{"compound": "Ca2H3F", "space_group": "No. 26", "method": "N12", "alloy formation enthalpy from the Pnma parent compounds CaF2 and CaH2 [meV per atom]": 18.63}
{"compound": "Ca4H3F5", "space_group": "Pm", "method": "SCAN", "remark": "doubtful: it includes the strain energy of another functional's geometry", "alloy formation enthalpy from the Pnma parent compounds CaF2 and CaH2 [meV per atom]": 19.80}